DFT results

Ba-La-Pt-Sn compound Ba<sub>2</sub>LaPt<sub>3</sub>Sn<sub>3</sub> (space group R32, rhombohedral) by rev-vdW-DF2 (remark: doubtful: the cell and its end members may not have kept one structure) → E<sub>mix</sub> (ref. BaPtSn and LaPtSn, both P-6m2) 34.09 meV per atom
Ba-La-Pt-Sn compound BaLa<sub>2</sub>Pt<sub>3</sub>Sn<sub>3</sub> (space group R32, rhombohedral) by rev-vdW-DF2 (remark: doubtful: the cell and its end members may not have kept one structure) → E<sub>mix</sub> (ref. BaPtSn and LaPtSn, both P-6m2) 34.03 meV per atom